Relaxed structures from a DFT study of these cases:
- bis(cyclopentadienyl)cobalt adsorbed on a full inhibitor layer of butanethiol (bound by BuSH → C4H9S* + ½ H2; 5.7 per nm²) on bare Ru(0001)
- the reaction CoCp2 → C10H9Co* + H* (by C-H scission; CoCp2 = bis(cyclopentadienyl)cobalt) at a full inhibitor layer of butanethiol (bound by BuSH → C4H9S* + ½ H2; 5.7 per nm²) on bare Ru(0001)
- the reaction CoCp2 → Co(C5H5)* + C5H5* (CoCp2 = bis(cyclopentadienyl)cobalt) at a full inhibitor layer of butanethiol (bound by BuSH → C4H9S* + ½ H2; 5.7 per nm²) on bare Ru(0001)
- the reaction [C4H9S]* + CoCp2 → C5H5* + [C4H9S]Co(C5H5) (CoCp2 = bis(cyclopentadienyl)cobalt) at a full inhibitor layer of butanethiol (bound by BuSH → C4H9S* + ½ H2; 5.7 per nm²) on bare Ru(0001)
- bis(cyclopentadienyl)cobalt adsorbed on a full inhibitor layer of butanethiol (bound by BuSH → C4H9S* + ½ H2; 5.7 per nm²), less one molecule per cell, on bare Ru(0001)
- the reaction CoCp2 → C10H9Co* + H* (by C-H scission; CoCp2 = bis(cyclopentadienyl)cobalt) at a full inhibitor layer of butanethiol (bound by BuSH → C4H9S* + ½ H2; 5.7 per nm²), less one molecule per cell, on bare Ru(0001)
- the reaction CoCp2 → Co(C5H5)* + C5H5* (CoCp2 = bis(cyclopentadienyl)cobalt) at a full inhibitor layer of butanethiol (bound by BuSH → C4H9S* + ½ H2; 5.7 per nm²), less one molecule per cell, on bare Ru(0001)
- the reaction [C4H9S]* + CoCp2 → C5H5* + [C4H9S]Co(C5H5) (CoCp2 = bis(cyclopentadienyl)cobalt) at a full inhibitor layer of butanethiol (bound by BuSH → C4H9S* + ½ H2; 5.7 per nm²), less one molecule per cell, on bare Ru(0001)

They can include metastable forms and reference structures, such as a clean host or a free molecule. Learned potentials proposed many of the starting structures, and made any amorphous part.

A slab (C42CoH82Ru100S8, net moment 1 μB), relaxed in r2SCAN+rVV10 with the first 50 atoms held:
233
Lattice="13.485 0 0 -6.7425 11.6784 0 0 0 30" pbc="T T F"
Ru 0 1.557 6
Ru 2.697 1.557 6
Ru 5.394 1.557 6
Ru 8.091 1.557 6
Ru 10.788 1.557 6
Ru -1.349 3.893 6
Ru 1.348 3.893 6
Ru 4.045 3.893 6
Ru 6.742 3.893 6
Ru 9.439 3.893 6
Ru -2.697 6.229 6
Ru 0 6.229 6
Ru 2.697 6.229 6
Ru 5.394 6.229 6
Ru 8.091 6.229 6
Ru -4.046 8.564 6
Ru -1.349 8.564 6
Ru 1.348 8.564 6
Ru 4.045 8.564 6
Ru 6.742 8.564 6
Ru -5.394 10.9 6
Ru -2.697 10.9 6
Ru 0 10.9 6
Ru 2.697 10.9 6
Ru 5.394 10.9 6
Ru 1.348 0.779 8.126
Ru 4.045 0.779 8.126
Ru 6.742 0.779 8.126
Ru 9.439 0.779 8.126
Ru 12.136 0.779 8.126
Ru 0 3.114 8.126
Ru 2.697 3.114 8.126
Ru 5.394 3.114 8.126
Ru 8.091 3.114 8.126
Ru 10.788 3.114 8.126
Ru -1.349 5.45 8.126
Ru 1.348 5.45 8.126
Ru 4.045 5.45 8.126
Ru 6.742 5.45 8.126
Ru 9.439 5.45 8.126
Ru -2.697 7.786 8.126
Ru 0 7.786 8.126
Ru 2.697 7.786 8.126
Ru 5.394 7.786 8.126
Ru 8.091 7.786 8.126
Ru -4.046 10.121 8.126
Ru -1.349 10.121 8.126
Ru 1.348 10.121 8.126
Ru 4.045 10.121 8.126
Ru 6.742 10.121 8.126
Ru 5.388 1.559 10.238
Ru 8.093 1.554 10.244
Ru 10.789 1.559 10.233
Ru -1.359 3.891 10.242
Ru 6.738 3.899 10.249
Ru -2.707 6.242 10.229
Ru -0.005 6.224 10.231
Ru -4.048 8.569 10.235
Ru 4.052 8.563 10.233
Ru -5.389 10.907 10.248
Ru -2.699 10.907 10.234
Ru 0.004 10.906 10.248
Ru 2.705 10.904 10.236
Ru 0.005 1.545 10.255
Ru 2.685 1.561 10.255
Ru 1.359 3.884 10.253
Ru 4.043 3.889 10.259
Ru 9.446 3.895 10.254
Ru 2.697 6.229 10.265
Ru 5.399 6.234 10.25
Ru 8.093 6.231 10.252
Ru -1.357 8.559 10.255
Ru 1.356 8.556 10.251
Ru 6.745 8.564 10.259
Ru 5.395 10.902 10.263
Ru 1.352 0.778 12.299
Ru 4.03 0.768 12.318
Ru 6.784 0.779 12.316
Ru 9.453 0.767 12.307
Ru 0.01 3.114 12.315
Ru 5.409 3.103 12.32
Ru 10.789 3.1 12.324
Ru 8.087 3.159 12.311
Ru -1.354 5.449 12.288
Ru 4.042 5.417 12.326
Ru 9.426 5.427 12.321
Ru 1.324 5.469 12.307
Ru 6.743 5.466 12.281
Ru -2.697 7.764 12.326
Ru 0 7.798 12.318
Ru 2.7 7.768 12.327
Ru 5.431 7.767 12.338
Ru 8.069 7.791 12.334
Ru -4.039 10.138 12.303
Ru -1.34 10.117 12.305
Ru 1.344 10.133 12.316
Ru 4.049 10.119 12.318
Ru 6.763 10.16 12.285
Ru 12.183 0.747 12.351
Ru 2.697 3.137 12.365
S 5.38 1.5 14.038
S 4.067 8.559 14.011
S 0.013 9.323 14.045
S 10.739 1.541 14.076
S -0.172 4.624 14.058
S -4.091 8.634 14.064
S 3.557 4.284 14.322
S 8.642 4.376 14.277
H 7.009 6.163 14.76
H -4.322 11.429 14.881
H -5.9 10.716 15.033
H 2.298 6.171 15.215
C 7.343 5.252 15.274
H 8.753 1.497 15.388
H -1.981 4.023 15.432
H 6.49 4.575 15.364
H 5.106 10.682 15.499
C 9.782 1.232 15.644
C 2.561 5.181 15.597
C -4.943 10.83 15.56
C 4.695 1.347 15.75
H 3.695 1.778 15.666
C -1.028 4.492 15.677
H 1.643 4.612 15.74
H -1.823 6.473 15.663
C -4.299 9.47 15.725
H 9.841 0.15 15.776
C 4.106 8.825 15.836
H 4.6 0.271 15.923
H 1.48 1.872 15.936
C 0.084 9.139 15.873
H -0.076 1.094 16.11
H 0.8 8.336 16.065
H 3.095 9.161 16.09
H 6.147 9.417 16.121
H -3.287 9.544 16.139
H -0.098 11.256 16.053
H -0.911 8.793 16.169
C 5.15 9.859 16.222
H -0.438 3.81 16.297
C -1.219 5.844 16.329
H 4.278 7.846 16.288
H -4.891 8.79 16.347
H -0.249 6.34 16.441
H 1.51 10.661 16.357
H 8.809 6.264 16.469
C 0.453 10.449 16.542
C 0.887 1.241 16.608
H 5.577 3.105 16.584
H 10.251 3.062 16.635
C 7.959 5.586 16.623
H 4.31 5.731 16.718
H 6.533 1.652 16.826
C 5.508 2.038 16.822
C 10.281 1.992 16.853
C 3.343 5.247 16.893
C -5.16 11.587 16.862
H 11.326 1.736 17.062
H 8.373 4.667 17.061
H 3.569 4.229 17.232
H 6.536 7.108 17.169
H 2.545 0.074 17.358
H 0.718 1.795 17.537
H -2.841 5.185 17.574
C 6.967 6.197 17.602
C 4.944 10.397 17.638
H -5.754 10.975 17.552
H 6.135 5.5 17.739
C -1.891 5.714 17.693
H 2.46 7.038 17.688
H -2.778 7.688 17.713
H 3.904 10.725 17.737
H 5.555 11.295 17.769
H 8.394 2.052 17.866
C 2.584 5.991 17.988
C 0.168 10.457 18.042
C 9.417 1.727 18.083
H 1.571 5.577 18.073
C 4.876 1.859 18.203
H 3.842 2.226 18.174
H -0.893 10.235 18.206
H 9.359 0.65 18.275
H -1.271 5.089 18.348
C -2.139 7.065 18.347
H 4.804 0.792 18.443
H 0.325 11.471 18.424
H -1.201 7.605 18.498
H 0.858 8.448 18.532
H 4.687 8.479 18.635
H 6.33 9.118 18.703
C 5.273 9.396 18.737
H 2.093 9.691 18.695
C 1.028 9.483 18.837
H 8.371 7.27 18.87
H -3.914 9.541 18.865
C 7.595 6.504 18.954
H 5.73 3.652 19.08
H 9.954 3.525 19.17
C 9.931 2.444 19.324
C 5.649 2.583 19.297
C 3.283 5.915 19.339
H 4.31 6.285 19.272
H -2.63 6.964 19.318
H 6.664 2.187 19.387
H 8.06 5.607 19.376
H 10.949 2.125 19.565
H 3.334 4.881 19.693
H 6.854 6.861 19.673
H 5.066 9.812 19.726
C -3.562 10.173 19.666
H 1.567 0.032 19.841
H 0.819 9.551 19.907
H 2.765 6.506 20.098
H 9.302 2.243 20.193
C -4.24 11.309 20.202
H 5.162 2.469 20.267
H -1.721 9.141 20.375
C -2.42 9.958 20.47
C 3.308 0.201 21.241
H 6.853 8.783 21.239
C -2.328 11.031 21.428
H 8.931 7.099 21.481
Co -4.077 9.913 21.698
H 3.062 1.073 21.827
C 7.642 8.843 21.973
C 8.726 7.956 22.104
H -1.555 11.144 22.174
C 7.777 9.87 22.977
C -3.916 8.466 23.144
H 7.098 10.697 23.122
H -2.98 8.031 23.463
C -4.552 9.598 23.738
H -4.163 10.194 24.549

A slab (C42CoH82Ru100S8, net moment 1 μB), relaxed in r2SCAN+rVV10 with the first 50 atoms held:
233
Lattice="13.485 0 0 -6.7425 11.6784 0 0 0 30" pbc="T T F"
Ru 0 1.557 6
Ru 2.697 1.557 6
Ru 5.394 1.557 6
Ru 8.091 1.557 6
Ru 10.788 1.557 6
Ru -1.349 3.893 6
Ru 1.348 3.893 6
Ru 4.045 3.893 6
Ru 6.742 3.893 6
Ru 9.439 3.893 6
Ru -2.697 6.229 6
Ru 0 6.229 6
Ru 2.697 6.229 6
Ru 5.394 6.229 6
Ru 8.091 6.229 6
Ru -4.046 8.564 6
Ru -1.349 8.564 6
Ru 1.348 8.564 6
Ru 4.045 8.564 6
Ru 6.742 8.564 6
Ru -5.394 10.9 6
Ru -2.697 10.9 6
Ru 0 10.9 6
Ru 2.697 10.9 6
Ru 5.394 10.9 6
Ru 1.348 0.779 8.126
Ru 4.045 0.779 8.126
Ru 6.742 0.779 8.126
Ru 9.439 0.779 8.126
Ru 12.136 0.779 8.126
Ru 0 3.114 8.126
Ru 2.697 3.114 8.126
Ru 5.394 3.114 8.126
Ru 8.091 3.114 8.126
Ru 10.788 3.114 8.126
Ru -1.349 5.45 8.126
Ru 1.348 5.45 8.126
Ru 4.045 5.45 8.126
Ru 6.742 5.45 8.126
Ru 9.439 5.45 8.126
Ru -2.697 7.786 8.126
Ru 0 7.786 8.126
Ru 2.697 7.786 8.126
Ru 5.394 7.786 8.126
Ru 8.091 7.786 8.126
Ru -4.046 10.121 8.126
Ru -1.349 10.121 8.126
Ru 1.348 10.121 8.126
Ru 4.045 10.121 8.126
Ru 6.742 10.121 8.126
Ru 5.388 1.559 10.236
Ru 8.094 1.555 10.236
Ru 10.79 1.562 10.232
Ru 6.737 3.898 10.248
Ru -2.7 6.239 10.241
Ru -0.009 6.227 10.235
Ru 5.4 6.24 10.248
Ru -4.046 8.569 10.235
Ru 4.053 8.564 10.231
Ru -2.701 10.905 10.235
Ru 0.006 10.906 10.245
Ru 2.704 10.903 10.233
Ru 0.007 1.551 10.262
Ru 2.681 1.563 10.259
Ru -1.356 3.893 10.255
Ru 1.357 3.883 10.253
Ru 4.042 3.886 10.253
Ru 9.45 3.898 10.257
Ru 2.696 6.231 10.26
Ru 8.094 6.23 10.251
Ru -1.353 8.556 10.259
Ru 1.355 8.555 10.256
Ru 6.743 8.564 10.264
Ru -5.388 10.908 10.253
Ru 5.398 10.903 10.258
Ru 1.353 0.777 12.304
Ru 4.026 0.762 12.312
Ru 6.788 0.774 12.307
Ru 9.449 0.766 12.295
Ru 0.01 3.132 12.331
Ru 5.405 3.099 12.316
Ru 10.787 3.095 12.331
Ru 8.093 3.158 12.307
Ru -1.337 5.448 12.316
Ru 4.049 5.416 12.31
Ru 9.422 5.423 12.33
Ru 1.336 5.479 12.295
Ru 6.746 5.468 12.278
Ru -2.689 7.761 12.33
Ru 0.005 7.815 12.33
Ru 2.704 7.77 12.329
Ru 5.427 7.768 12.344
Ru 8.071 7.787 12.333
Ru -4.042 10.142 12.314
Ru -1.348 10.115 12.3
Ru 1.353 10.13 12.316
Ru 4.051 10.121 12.311
Ru 6.76 10.161 12.288
Ru 12.183 0.746 12.35
Ru 2.686 3.14 12.364
S 5.4 1.467 14.016
S 4.036 8.587 14.027
S 10.721 1.513 14.079
S -0.181 4.601 14.14
S -4.095 8.615 14.057
S 0.011 9.359 14.075
S 3.607 4.285 14.297
S 8.587 4.376 14.289
H 6.863 6.094 14.707
H -4.45 11.347 14.922
H 6.302 4.446 15.071
H 2.071 6.011 15.127
H -6.007 10.586 15.082
C 7.142 5.138 15.176
H -2.138 3.869 15.254
H 8.731 1.684 15.361
H 9.522 0.114 15.599
C 9.681 1.195 15.592
C -1.215 4.302 15.638
C 2.859 5.398 15.567
C -5.048 10.722 15.6
C 4.725 1.183 15.703
H 3.742 1.662 15.678
C -4.363 9.38 15.74
H 5.077 10.692 15.749
H 4.588 0.099 15.769
H 3.701 6.045 15.829
H -2.003 6.277 15.754
H 1.024 8.107 15.815
C 0.129 8.736 15.805
C 3.811 8.976 15.817
H -0.741 8.092 15.935
H 2.867 9.529 15.853
H 1.421 1.747 15.972
H -0.155 1.008 16.141
H -0.685 3.553 16.233
H -3.362 9.466 16.179
H 3.683 8.024 16.336
H -4.945 8.656 16.319
H 5.887 9.234 16.301
C -1.489 5.569 16.417
C 4.952 9.802 16.377
H 1.47 4.076 16.518
C 0.808 1.138 16.643
C 7.498 5.345 16.636
H 0.894 10.603 16.58
H 5.761 2.797 16.659
H -0.543 6.033 16.721
H 8.305 6.083 16.723
H 6.561 1.237 16.823
C 5.582 1.728 16.823
H 10.546 2.757 16.778
C 2.38 4.625 16.777
C 10.286 1.704 16.882
C 0.18 9.82 16.866
H -0.799 10.31 16.935
C -5.275 11.468 16.908
H 3.128 3.868 17.05
H 7.896 4.405 17.041
H 11.216 1.17 17.102
H 5.91 6.73 17.089
H 10.208 4.819 17.333
H 5.494 5.05 17.359
H -4.319 11.611 17.425
C 6.303 5.781 17.477
H 0.645 1.706 17.565
H -5.896 10.87 17.584
C -2.348 5.302 17.65
H 1.454 6.347 17.676
H -3.163 7.307 17.771
C 4.7 10.21 17.83
H 8.459 2.228 17.876
H 3.716 10.688 17.9
H 8.888 0.541 18.03
C 9.307 1.554 18.042
C 2.12 5.531 17.977
H 3.886 1.971 18.105
H 5.429 10.978 18.106
C 4.884 1.521 18.165
H 1.599 8.872 18.174
C 0.561 9.224 18.222
H 4.72 0.448 18.323
H -1.834 4.59 18.306
H 3.064 6.004 18.278
C -2.675 6.573 18.42
H -0.051 8.333 18.401
H 4.037 8.29 18.627
H -1.773 7.04 18.823
H 5.765 8.586 18.792
H 8.043 9.029 18.782
C 4.784 9.063 18.828
H 0.575 4.303 18.87
C 6.673 5.924 18.946
H -2.976 10.081 18.881
H 7.438 6.691 19.084
H 5.752 3.189 19.234
C 1.517 4.78 19.155
C 5.642 2.108 19.345
H 7.086 4.99 19.335
H -3.347 6.383 19.26
H 1.018 11.077 19.264
H 6.642 1.677 19.424
C 9.939 1.838 19.397
H 10.341 2.853 19.435
C 0.394 10.19 19.386
H 2.395 1.39 19.537
H 2.189 3.991 19.506
H -0.642 10.528 19.468
H -0.089 0.364 19.553
H 10.765 1.149 19.594
H 5.811 6.192 19.563
C -4.82 9.075 19.662
C -3.502 9.649 19.72
H 4.625 9.418 19.849
H 1.314 5.441 20
H 9.216 1.735 20.21
H 5.12 1.919 20.286
H 0.667 9.719 20.333
C 0.555 0.454 20.413
C 1.89 0.996 20.405
C 8.329 8.627 20.952
C -3.002 9.5 21.036
Co -4.765 10.696 20.988
H 7.393 8.182 21.252
H -2.047 9.841 21.402
C 0.273 0.02 21.719
C 2.4 0.961 21.727
C -4.057 8.952 21.818
H 3.376 1.286 22.048
H 6.118 11.2 22.052
C 1.439 0.276 22.521
H -4.022 8.765 22.881
H 1.545 0.029 23.567

A slab (C42CoH82Ru100S8, net moment 1.1 μB), relaxed in r2SCAN+rVV10 with the first 50 atoms held:
233
Lattice="13.485 0 0 -6.7425 11.6784 0 0 0 30" pbc="T T F"
Ru 0 1.557 6
Ru 2.697 1.557 6
Ru 5.394 1.557 6
Ru 8.091 1.557 6
Ru 10.788 1.557 6
Ru -1.349 3.893 6
Ru 1.348 3.893 6
Ru 4.045 3.893 6
Ru 6.742 3.893 6
Ru 9.439 3.893 6
Ru -2.697 6.229 6
Ru 0 6.229 6
Ru 2.697 6.229 6
Ru 5.394 6.229 6
Ru 8.091 6.229 6
Ru -4.046 8.564 6
Ru -1.349 8.564 6
Ru 1.348 8.564 6
Ru 4.045 8.564 6
Ru 6.742 8.564 6
Ru -5.394 10.9 6
Ru -2.697 10.9 6
Ru 0 10.9 6
Ru 2.697 10.9 6
Ru 5.394 10.9 6
Ru 1.348 0.779 8.126
Ru 4.045 0.779 8.126
Ru 6.742 0.779 8.126
Ru 9.439 0.779 8.126
Ru 12.136 0.779 8.126
Ru 0 3.114 8.126
Ru 2.697 3.114 8.126
Ru 5.394 3.114 8.126
Ru 8.091 3.114 8.126
Ru 10.788 3.114 8.126
Ru -1.349 5.45 8.126
Ru 1.348 5.45 8.126
Ru 4.045 5.45 8.126
Ru 6.742 5.45 8.126
Ru 9.439 5.45 8.126
Ru -2.697 7.786 8.126
Ru 0 7.786 8.126
Ru 2.697 7.786 8.126
Ru 5.394 7.786 8.126
Ru 8.091 7.786 8.126
Ru -4.046 10.121 8.126
Ru -1.349 10.121 8.126
Ru 1.348 10.121 8.126
Ru 4.045 10.121 8.126
Ru 6.742 10.121 8.126
Ru 2.7 1.554 10.231
Ru 5.408 1.559 10.245
Ru 10.772 1.559 10.244
Ru -1.353 3.896 10.242
Ru 0.009 6.235 10.217
Ru 2.693 6.223 10.229
Ru 5.393 6.239 10.239
Ru 8.082 6.221 10.234
Ru -4.046 8.565 10.227
Ru -1.342 8.559 10.248
Ru 1.345 8.555 10.247
Ru 4.052 8.57 10.234
Ru 2.701 10.895 10.245
Ru 5.398 10.903 10.241
Ru 0.01 1.558 10.253
Ru 8.098 1.565 10.25
Ru 1.346 3.888 10.253
Ru 4.059 3.883 10.254
Ru 6.749 3.88 10.263
Ru 9.429 3.876 10.272
Ru -2.694 6.225 10.251
Ru 6.734 8.573 10.257
Ru -5.384 10.908 10.276
Ru -2.704 10.898 10.266
Ru 0.003 10.913 10.256
Ru 4.045 0.774 12.332
Ru 6.712 0.781 12.336
Ru 9.431 0.798 12.305
Ru 12.127 0.774 12.295
Ru 0.008 3.122 12.291
Ru 2.66 3.116 12.311
Ru 5.395 3.107 12.323
Ru 10.848 3.159 12.33
Ru 1.393 5.449 12.292
Ru 4.041 5.445 12.299
Ru 6.743 5.445 12.296
Ru -1.322 5.475 12.293
Ru 9.436 5.458 12.277
Ru -2.686 7.75 12.307
Ru 0.01 7.791 12.314
Ru 2.71 7.785 12.29
Ru 5.418 7.769 12.318
Ru 8.106 7.785 12.278
Ru -1.302 10.076 12.319
Ru 1.36 10.137 12.297
Ru 4.042 10.118 12.31
Ru 6.739 10.124 12.328
Ru 1.285 0.801 12.403
Ru -4.025 10.08 12.36
Ru 8.115 3.12 12.636
H 2.694 0.019 13.335
C 0.132 0.228 14.013
S 5.337 1.35 14.148
S 2.732 4.7 14.092
S -4.063 8.369 14.084
S 3.938 8.589 14.056
S -1.54 4.233 14.209
S -0.115 9.182 14.17
S 9.304 1.901 14.294
S 7.627 4.76 14.27
C 12.385 0.814 14.621
H 12.065 1.844 14.556
H -5.546 10.075 14.694
C 7.002 10.602 14.659
H 5.506 4.252 15.331
H -2.845 5.874 15.393
H 9.946 4.244 15.529
H 2.076 6.474 15.523
H -1.224 7.49 15.474
H 7.53 8.162 15.524
H -2.616 11.441 15.493
H 7.409 1.156 15.616
H 2.531 1.843 15.593
C -2.618 4.827 15.605
H 0.969 5.107 15.644
H 8.59 6.764 15.636
H 2.164 8.758 15.61
H -0.864 11.208 15.588
C 5.126 11.592 15.599
H 1.988 11.676 15.644
C 5.08 0.271 15.657
C 8.485 1.06 15.724
C 6.544 4.182 15.661
C 2.025 5.391 15.653
C 8.57 7.855 15.657
C -0.933 8.515 15.712
C 3.224 8.972 15.724
C 5.993 10.475 15.675
H 6.787 3.128 15.787
H -1.835 9.115 15.837
H 3.332 10.048 15.824
Co 0.215 0.495 16.138
H 11.007 0.1 16.22
H 0.365 3.248 16.281
C 1.876 1.611 16.422
H 5.897 9.646 16.355
H 4.91 8.006 16.682
H -4.045 9.489 16.733
C 0.715 2.366 16.793
H 2.89 3.809 16.813
H 0.801 7.904 16.835
H 10.109 1.8 16.923
C 2.758 4.89 16.884
C 6.817 4.966 16.935
H 3.767 5.316 16.911
H 6.341 5.952 16.874
C 3.86 8.242 16.895
C -4.287 8.435 16.904
C -0.04 8.599 16.937
C 5.132 1.017 16.975
H 6.034 1.629 17.025
C 9.019 1.691 17.001
C -1.953 4.635 16.952
H -1.023 5.216 16.998
H 7.894 5.152 17.025
H 3.373 7.279 17.043
H 0.395 9.604 17.008
H 4.295 1.714 17.058
H 8.638 2.716 17.081
H -1.669 3.584 17.057
H -3.338 7.931 17.102
H -4.072 11.368 17.223
C 1.934 0.471 17.263
C 0.064 1.697 17.857
H 7.383 8.916 17.941
H -3.198 6.05 18.007
H 4.26 10.019 18.047
H -2.382 10.976 18.04
C 0.788 0.493 18.113
H 5.284 3.983 18.098
H 9.732 4.393 18.099
H 0.974 4.856 18.078
C -2.853 5.016 18.125
C 8.284 8.318 18.121
C 5.134 0.06 18.167
H 6.868 3.263 18.238
C 6.348 4.226 18.185
C 2.005 5.211 18.172
H -1.152 7.245 18.182
H 7.949 7.282 18.226
C -0.791 8.277 18.227
C 3.759 9.053 18.185
H -0.663 11.187 18.177
H 2.292 11.559 18.156
C 8.688 0.914 18.269
H -0.858 1.991 18.334
H 1.94 6.297 18.303
H -1.681 8.908 18.291
H 7.605 0.858 18.395
H 2.705 9.281 18.377
H -6.218 11.416 18.84
H 5.423 8.142 19.228
H 2.667 3.484 19.288
H -4.173 9.802 19.334
H 10.4 1.58 19.423
C 2.643 4.572 19.398
C 4.357 8.332 19.384
C -4.528 8.77 19.41
C 4.926 0.776 19.493
H 3.947 1.262 19.515
C 9.311 1.535 19.512
C -2.16 4.852 19.472
H 3.671 4.916 19.539
C 6.608 5.001 19.469
H -1.266 5.477 19.538
H 6.077 5.956 19.469
H 3.87 7.366 19.545
H 0.941 7.839 19.469
C 0.054 8.478 19.477
H 5.682 1.551 19.647
H -1.845 3.818 19.627
H 7.674 5.216 19.587
H -3.662 8.142 19.639
H 0.396 9.514 19.554
H 8.953 2.558 19.662
H 4.978 0.084 20.337
H 6.282 4.439 20.348
H 2.085 4.804 20.307
H -2.82 5.125 20.299
H 8.273 8.714 20.26
H 4.252 8.916 20.3
H 9.073 0.964 20.411
H -0.512 8.247 20.382

A slab (C32H72Ru100S8), relaxed in r2SCAN+rVV10 with the first 50 atoms held:
212
Lattice="13.485 0 0 -6.7425 11.6784 0 0 0 27.5" pbc="T T F"
Ru 0 1.557 6
Ru 2.697 1.557 6
Ru 5.394 1.557 6
Ru 8.091 1.557 6
Ru 10.788 1.557 6
Ru -1.349 3.893 6
Ru 1.348 3.893 6
Ru 4.045 3.893 6
Ru 6.742 3.893 6
Ru 9.439 3.893 6
Ru -2.697 6.229 6
Ru 0 6.229 6
Ru 2.697 6.229 6
Ru 5.394 6.229 6
Ru 8.091 6.229 6
Ru -4.046 8.564 6
Ru -1.349 8.564 6
Ru 1.348 8.564 6
Ru 4.045 8.564 6
Ru 6.742 8.564 6
Ru -5.394 10.9 6
Ru -2.697 10.9 6
Ru 0 10.9 6
Ru 2.697 10.9 6
Ru 5.394 10.9 6
Ru 1.348 0.779 8.126
Ru 4.045 0.779 8.126
Ru 6.742 0.779 8.126
Ru 9.439 0.779 8.126
Ru 12.136 0.779 8.126
Ru 0 3.114 8.126
Ru 2.697 3.114 8.126
Ru 5.394 3.114 8.126
Ru 8.091 3.114 8.126
Ru 10.788 3.114 8.126
Ru -1.349 5.45 8.126
Ru 1.348 5.45 8.126
Ru 4.045 5.45 8.126
Ru 6.742 5.45 8.126
Ru 9.439 5.45 8.126
Ru -2.697 7.786 8.126
Ru 0 7.786 8.126
Ru 2.697 7.786 8.126
Ru 5.394 7.786 8.126
Ru 8.091 7.786 8.126
Ru -4.046 10.121 8.126
Ru -1.349 10.121 8.126
Ru 1.348 10.121 8.126
Ru 4.045 10.121 8.126
Ru 6.742 10.121 8.126
Ru 5.382 1.562 10.237
Ru 8.098 1.555 10.249
Ru 10.783 1.56 10.23
Ru -1.356 3.885 10.227
Ru 4.041 3.89 10.248
Ru 6.737 3.899 10.247
Ru 9.444 3.893 10.248
Ru -2.69 6.237 10.236
Ru -0.006 6.23 10.226
Ru 5.401 6.232 10.24
Ru 8.09 6.232 10.243
Ru -4.05 8.571 10.229
Ru 4.052 8.56 10.234
Ru -2.706 10.903 10.25
Ru 0.003 10.907 10.244
Ru 2.706 10.909 10.229
Ru 0.009 1.554 10.265
Ru 2.684 1.559 10.256
Ru 1.354 3.896 10.263
Ru 2.69 6.236 10.275
Ru -1.333 8.553 10.278
Ru 1.344 8.553 10.266
Ru 6.739 8.565 10.251
Ru -5.392 10.912 10.254
Ru 5.394 10.904 10.263
Ru 1.346 0.785 12.309
Ru 4.023 0.769 12.319
Ru 6.774 0.788 12.31
Ru 9.438 0.762 12.325
Ru 12.185 0.755 12.348
Ru 0.021 3.09 12.282
Ru 5.404 3.113 12.314
Ru 10.809 3.129 12.312
Ru 8.079 3.16 12.311
Ru -1.378 5.425 12.282
Ru 1.348 5.439 12.306
Ru 4.044 5.418 12.32
Ru 9.421 5.432 12.315
Ru 6.743 5.471 12.279
Ru -2.728 7.775 12.309
Ru 2.712 7.772 12.335
Ru 5.421 7.768 12.334
Ru 8.067 7.782 12.314
Ru -1.354 10.142 12.307
Ru 1.338 10.141 12.292
Ru 4.047 10.112 12.31
Ru -4.066 10.169 12.343
Ru 6.751 10.157 12.285
Ru 2.648 3.139 12.367
Ru -0.013 7.777 12.551
S 5.382 1.507 14.017
S 10.773 1.583 14.011
S -4.091 8.578 14.006
S 4.121 8.58 14.037
S 0.064 9.508 14.058
S -0.306 6.078 14.152
S 3.493 4.288 14.293
S 8.627 4.407 14.269
H 7.364 6.355 15.015
H 2.235 6.171 15.185
H 5.162 10.929 15.225
H 6.452 4.862 15.286
H 6.503 9.834 15.31
C 7.44 5.322 15.37
H -1.649 7.593 15.432
H -2.264 5.934 15.519
C 2.583 5.225 15.603
C -1.368 6.553 15.612
H 0.721 11.585 15.654
C 4.919 1.355 15.795
C 10.298 1.636 15.789
H 3.867 1.655 15.826
H 9.216 1.792 15.774
C -4.367 8.535 15.823
C 4.616 8.938 15.785
C 0.592 9.452 15.818
C 5.573 10.11 15.824
H 2.257 10.789 15.799
H 1.714 4.628 15.889
H 1.275 8.603 15.897
H 4.989 0.286 16.017
H 8.037 8.624 15.95
H -4.061 7.538 16.148
H -3.892 10.598 16.143
H 10.506 0.636 16.178
H 5.059 8.019 16.177
C 1.235 10.779 16.189
H 10.674 3.689 16.253
H 3.691 9.146 16.328
H 5.698 3.245 16.418
H 4.424 5.971 16.395
H -0.301 9.249 16.416
H -2.553 9.512 16.427
H -1.406 2.654 16.463
H -0.291 0.904 16.603
H 6.827 1.914 16.622
C 10.995 2.703 16.606
C -3.634 9.624 16.573
C 5.772 2.197 16.721
C 7.997 5.248 16.785
C 3.527 5.466 16.771
H 9.051 5.558 16.772
H -5.686 11.486 16.808
C -0.655 6.363 16.935
H 0.349 6.789 16.875
H 8.002 4.204 17.121
H -0.522 5.294 17.136
C 0.092 0.096 17.23
H 3.864 4.509 17.188
C 5.867 10.599 17.237
H 7.158 7.13 17.408
H 2.486 7.225 17.418
H 4.927 10.896 17.718
C 1.199 11.06 17.689
C 7.23 6.103 17.785
H 6.265 9.777 17.847
H 8.411 0.355 17.874
H 6.202 5.738 17.853
C 2.877 6.305 17.867
H -1.509 8.093 17.874
H 0.152 11.166 17.995
C 10.652 2.518 18.082
H -2.43 6.631 18.125
C -1.407 7.023 18.086
C -3.977 9.576 18.059
H 0.266 0.489 18.235
C 5.324 2.039 18.172
H 9.561 2.552 18.199
H -5.057 9.696 18.18
H 4.272 2.339 18.256
H 2.008 5.768 18.262
H 2.922 9.881 18.305
H 5.357 0.982 18.445
H 10.962 1.515 18.398
H 1.388 9.024 18.426
H -3.738 8.584 18.453
H -3.492 11.637 18.492
C 1.865 9.999 18.555
H -2.535 4.563 18.714
H 4.644 7.291 18.655
H -2.166 10.511 18.786
H -1.104 3.543 18.884
H 6.1 3.909 18.939
C -3.25 10.64 18.863
C 11.292 3.562 18.982
C 3.817 6.671 19.008
H 7.221 2.555 19.082
H 8.878 6.547 19.121
C 6.167 2.841 19.15
C 7.877 6.11 19.164
C -0.728 6.842 19.437
H 0.277 7.27 19.428
H 4.247 5.777 19.47
H 7.981 5.096 19.556
H 1.802 10.259 19.613
H -0.632 5.786 19.694
H 3.293 7.229 19.788
H 7.292 6.69 19.881
H -3.514 10.6 19.922
H 11.048 3.396 20.033
H 5.846 2.682 20.181
H -1.291 7.331 20.234
